Calculated properties

Within r²SCAN+rVV10 fit to orders, tetragonal GeMnTe4Tl2 (I-42m, tetragonal) (transition: either) is found to have a Curie-Weiss temperature from energy mapping of -129 K.